First-principles data

Q: What does GGA-PBEsol give for Au₃Al₂GaTe₆ [Cm, no. 8]?
A: The electronic density of states near the Fermi level (within about 0.4 eV) is 0.265 states/eV per atom.

Task: estimate the revTPSS result for siderite (FeCO3) [R-3c].
Answer: largest local spin magnetic moment μ_spin 3.609 μB
Experiment gives FeCO3 (R-3c) an ordered moment of 5 μB (calcite type, for Fe, neutron diffraction).

Q: What does r²SCAN+rVV10 give for Sb₂SSeTe [R3m, no. 160]?
A: The calculated energy band gap is 0.5 eV.

Task: estimate the AM05 result for K3MoBr6 [Fm-3m] (on the lattice of K3MoCl6).
Answer: largest local spin magnetic moment μ_spin 2.319 μB